Simulation summary

| Crystal | Symmetry | Case | Functional | Remark | Result | observed |
|---|---|---|---|---|---|---|
| Be2 Co4 Ga1 Ge1 | R-3m, #166 | (11-20) face, film thickness 9.6 Å | DFT (PBEsol) | - | avg. NN distance r<sub>NN</sub> 2.316 Å; film thickness measured between the outermost atomic centers 8.164 Å; shortest interatomic distance d<sub>min</sub> 2.280 Å | - |
| Al2 Nb1 O12 Sr4 Ta1 | I4/mmm, #139 | - | WC | doubtful: it includes the strain energy of another functional's geometry | ΔE<sub>mix</sub> vs. P4/mmm Sr<sub>2</sub>AlNbO<sub>6</sub> and P4/mmm Sr<sub>2</sub>AlTaO<sub>6</sub> 0.129 meV per atom | - |
| Br1 Rb1 | Pm-3m, #221 | (110) face, film thickness 11.2 Å | RPBE | doubtful: it includes the strain energy of another functional's geometry | surface energy 0.0 J/m2 | - |
| body-centered cubic Ta | - | (111) face, film thickness 10.5 Å | EAM (force field) | - | surface energy 2.5 J/m2 | Ta (bcc, Im-3m): mean surface energy 2.8 J/m² |
| Br1 Cl1 Na2 | R-3m, #166 | - | HSE06@PBE | - | theoretical E<sub>g</sub> 5.7 eV | - |
| CdHgS2 | - | (11-20) film, about 8 Å thick, with Se for the outermost S | hybrid DFT (HSE06) | - | theoretical E<sub>g</sub> 2.2 eV | - |
| Cd2 Mg1 S2 Se1 | P3m1, #156 | (11-20) face, film thickness 4.2 Å | DFT (PBE) | - | avg. NN distance r<sub>NN</sub> 2.459 Å; film thickness measured between the outermost atomic centers 2.587 Å; shortest interatomic distance d<sub>min</sub> 2.398 Å | - |
| TaVP2O10 | Cm | - | WC | doubtful: it includes the strain energy of another functional's geometry | ΔE<sub>mix</sub> vs. C2/m VPO<sub>5</sub> and C2/m TaPO<sub>5</sub> 11.43 meV per atom | - |
| As1 Ga2 P1 | R3m, #160 | (11-20) face, film thickness 9.7 Å | DFT-LDA | - | IP 5.3 eV | - |
| Fe1 Ni1 | C2/m, #12 | - | DFT (PBE) | - | length of lattice vector a 9.357 Å; b 2.509 Å; c lattice constant 4.378 Å; mass density 8.373 g/cm³; avg. NN distance r<sub>NN</sub> 2.502 Å; interaxial angle β in the conventional cell 117.8 deg | Fe1 Ni1 (tetrataenite, P4/mmm): density 8.275 g/cm³ (calculated from cell) |
| α-Fe<sub>2</sub>O<sub>3</sub> | R-3c, #167 | (0001) face, film thickness 8.8 Å | DFT (r2SCAN) | doubtful: the cells may be in different spin or electronic states, so their differences needn't come from the stated change | net magnetic moment μ 1.6 μB/atom | - |
| GeSc2Se2Te2 | Imm2 | (100) surface, 5.6 Å film | optB88-vdW | - | IP 4.7 eV | - |